First-principles data

According to r2SCAN, LuRu₄B₄ (space group I4₁/acd) has a theoretical density of 10.08 g cm⁻³, a formation energy with respect to competing phases of -4 meV atom⁻¹, a cohesive energy of the solid of 6.55 eV atom⁻¹ and a density of states at the Fermi energy of 0.78 per eV per atom. When it is measured, the density is 10.03 g/cm³ (measured density). At the r2SCAN level, wurtzite BP (space group P63mc) shows a theoretical density of 2.97 g cm⁻³ and a cohesive energy of the solid of 5.26 eV atom⁻¹. Measurements on BP (F-43m) find a density of 2.971 g/cm³ and a cohesive energy of 984 kJ/mol (heats of formation). According to r2SCAN, K₄PbF₆ (space group R3̄c) has a theoretical density of 3.73 g cm⁻³, a formation energy with respect to competing phases of 53 meV atom⁻¹ and a cohesive energy of the solid of 3.82 eV atom⁻¹. According to r2SCAN, Zr₃Al (space group Pm3̄m) has a theoretical density of 5.95 g cm⁻³, a formation energy with respect to competing phases of -11 meV atom⁻¹, a cohesive energy of the solid of 5.47 eV atom⁻¹ and a density of states at the Fermi energy of 0.68 per eV per atom. When it is measured, the density is 5.971 g/cm³ (X-ray density). At the r2SCAN level, PrRh₃Ge₇ (space group P4̄2₁m) shows a theoretical density of 8.18 g cm⁻³, a formation energy with respect to competing phases of 99 meV atom⁻¹ and a density of states at the Fermi energy of 0.34 per eV per atom. At the r2SCAN+U level, CoNbO₄ (space group C2/m) shows a theoretical density of 5.08 g cm⁻³ and a formation energy with respect to competing phases of 48 meV atom⁻¹. According to r2SCAN, Cr₂Fe₃GaGe (space group Cmmm) has a theoretical density of 7.50 g cm⁻³, a cohesive energy of the solid of 3.94 eV atom⁻¹ and a density of states at the Fermi energy of 0.515 per eV per atom. According to vdW-DF-cx, tungsten diiodide dioxide (space group I4/mmm) has a theoretical density of 6.41 g cm⁻³, a formation energy with respect to competing phases of -37 meV atom⁻¹ and a density of states at the Fermi energy of 0.21 per eV per atom. As measured, WO2I2 (monoclinic) has a density of 6.39 g/cm³ (298 K). At the r2SCAN level, Ca3Ni8Cd (space group R-3m) shows a theoretical density of 6.38 g cm⁻³, a formation energy with respect to competing phases of 46 meV atom⁻¹, a cohesive energy of the solid of 3.81 eV atom⁻¹ and a density of states at the Fermi energy of 0.71 per eV per atom. At the r2SCAN level, PuAl₄ (space group I4/mmm) shows a theoretical density of 5.90 g cm⁻³, a formation energy with respect to competing phases of 52 meV atom⁻¹, a cohesive energy of the solid of 3.79 eV atom⁻¹ and a density of states at the Fermi energy of 0.54 per eV per atom. In experiments on PuAl4 (Imma), the density is 6.117 g/cm³ (X-ray density). According to r2SCAN, MgCuSb (space group Pnma) has a theoretical density of 5.94 g cm⁻³, a formation energy with respect to competing phases of 91 meV atom⁻¹, a cohesive energy of the solid of 2.96 eV atom⁻¹ and a density of states at the Fermi energy of 0.09 per eV per atom. At the r2SCAN level, Mg₃Pt₂AuIn₃ (space group P6̄2m) shows a theoretical density of 9.66 g cm⁻³, a cohesive energy of the solid of 3.56 eV atom⁻¹ and a density of states at the Fermi energy of 0.288 per eV per atom. According to PBEsol, K₄Na₅Lu₉O₁₈ (space group C2/m) has a theoretical density of 7.05 g cm⁻³. At the r2SCAN level, BiCd₂O₂(PO₄) (space group Cmc2₁) shows a theoretical density of 6.94 g cm⁻³, a formation energy with respect to competing phases of -21 meV atom⁻¹ and a cohesive energy of the solid of 4.29 eV atom⁻¹. According to r2SCAN, KBa₂NbO₅ (space group I4/mcm) has a theoretical density of 4.82 g cm⁻³, a formation energy with respect to competing phases of 94 meV atom⁻¹ and a cohesive energy of the solid of 5.62 eV atom⁻¹. According to r2SCAN+rVV10, RaSrSbH (space group P4/nmm) has a theoretical density of 5.90 g cm⁻³, a formation energy with respect to competing phases of -12 meV atom⁻¹ and a cohesive energy of the solid of 3.23 eV atom⁻¹. According to r2SCAN, YFe2B2 (space group I4/mmm) has a theoretical density of 6.19 g cm⁻³, a formation energy with respect to competing phases of 39 meV atom⁻¹, a cohesive energy of the solid of 5.51 eV atom⁻¹ and a density of states at the Fermi energy of 0.33 per eV per atom. According to r2SCAN+rVV10, AuSbTe (space group C2/c) has a theoretical density of 9.09 g cm⁻³, a formation energy with respect to competing phases of -38 meV atom⁻¹ and a cohesive energy of the solid of 3.16 eV atom⁻¹. According to r2SCAN, Rh₃PbGe₂ (space group P2₁/c) has a theoretical density of 10.88 g cm⁻³, a formation energy with respect to competing phases of 9 meV atom⁻¹, a cohesive energy of the solid of 4.93 eV atom⁻¹ and a density of states at the Fermi energy of 0.32 per eV per atom. According to r2SCAN, epsilon-zinc(II) hydroxide has a theoretical density of 3.15 g cm⁻³, a formation energy with respect to competing phases of -1 meV atom⁻¹ and a cohesive energy of the solid of 3.65 eV atom⁻¹. In experiments on it, the density is 3.05 g/cm³ (ε). According to rev-vdW-DF2, K2CuInCl6 (space group R3) has a theoretical density of 2.94 g cm⁻³ and a formation energy with respect to competing phases of 29 meV atom⁻¹. According to r2SCAN, BaLa2PtO5 (space group P4/mbm) has a theoretical density of 8.08 g cm⁻³, a formation energy with respect to competing phases of -41 meV atom⁻¹ and a cohesive energy of the solid of 6.21 eV atom⁻¹. According to r2SCAN, ordered Rb₀.₅Na₀.₅Pd₂P₂ (space group Amm2) has a theoretical density of 5.04 g cm⁻³, a formation energy with respect to competing phases of 51 meV atom⁻¹, a cohesive energy of the solid of 3.71 eV atom⁻¹ and a density of states at the Fermi energy of 0.24 per eV per atom. At the r2SCAN+rVV10 level, ZnAl2S4 (space group P21/m) shows a theoretical density of 2.99 g cm⁻³ and a cohesive energy of the solid of 4.25 eV atom⁻¹. Experimentally, ZnAl2S4 (wurtzite, P63mc) has a density of 2.65 g/cm³ (direct experimental density, not x-ray).